First-principles data

MACE-MPA-0 (machine-learned potential) gives the (11-20) surface of CdMgSSe (R3m, #160) (8.3 Å slab) a surface energy of 0.35 J/m2. BLYP predicts that the (11-20) surface of GeS (germanium monosulfide) (R3m, #160) (5.6 Å slab) (remark: doubtful: it includes the strain energy of another functional's geometry) has a surface energy of 0.08 J/m2. PBE gives the (100) surface of AuBiTe4 (P2/m, #10) (17.6 Å slab) (remark: doubtful: it includes the strain energy of another functional's geometry) a surface energy of 0.16 J/m2. r²SCAN gives the (100) surface of MgCdZn3Se5 (Imm2, #44) (6.1 Å slab) a surface energy of 0.46 J/m2. revPBE+D3(BJ) gives the (10-10) surface of GaN (gallium nitride) (11.0 Å slab) (remark: doubtful: it includes the strain energy of another functional's geometry) a surface energy of 2.27 J/m2. PBE gives the (100) surface of LaLuO3 (lanthanum lutetium oxide) (P21/m, #11) (11.9 Å slab) a surface energy of 0.62 J/m2. PBEsol predicts that the (100) surface of HfNiSi2 (Pmn21, #31) (7.7 Å slab) has a surface energy of 1.60 J/m2. WC predicts that the (001) surface of rock-salt RbF (Fm-3m) (8.4 Å film) (remark: doubtful: it includes the strain energy of another functional's geometry) has a surface energy of 0.14 J/m2.